Computed values

transition-state theory on optB88-vdW//r²SCAN+rVV10 predicts that (cyclopentadienyl)tris(dimethylamido)hafnium adsorbed on a full inhibitor layer of benzotriazole (bound by benzotriazole + OH* → C6H4N3* + H2O; 2.1 per nm²), less one molecule per cell, on a-SiO2 with a surface OH coverage of 4.1 per nm² (surface cell area 1.45 nm², p = 10 Pa) (remark: not checked against measurements; one patch of a glass that a learned potential made; the reference layer relaxed to a lower form; the slab has a lower form; with estimated vibrations) has a log10 of the equilibrium fractional coverage by the intact molecule, ignoring reactions (250 °C) of -4.0.
transition-state theory on optB88-vdW//r²SCAN+rVV10 predicts that (cyclopentadienyl)trimethoxohafnium adsorbed on a full inhibitor layer of acetylacetone (enol) (bound by Hacac + NH2* → C5H7O2* + NH3; 3.4 per nm²), less one molecule per cell, on amorphous Si3N4 film surface with NH2 and NH site densities of 4.3 and 4.3 nm⁻², respectively (surface cell area 1.16 nm², p = 10 Pa) (remark: not checked against measurements; one patch of a glass that a learned potential made; the slab has a lower form; with estimated vibrations) has a log10 of the equilibrium fractional coverage by the intact molecule, ignoring reactions (250 °C) of -9.9.
transition-state theory on optB88-vdW//r²SCAN+rVV10 gives methoxo(methyl)bis(methylcyclopentadienyl)hafnium adsorbed on a full inhibitor layer of ethanol (bound by EtOH → C2H5O* + ½ H2; 5.7 per nm²), less one molecule per cell, on clean ruthenium (0001) surface (surface cell area 1.57 nm², p = 10 Pa) (remark: not checked against measurements; with estimated vibrations) a log10 of the equilibrium fractional coverage by the intact molecule, ignoring reactions (250 °C) of -7.6.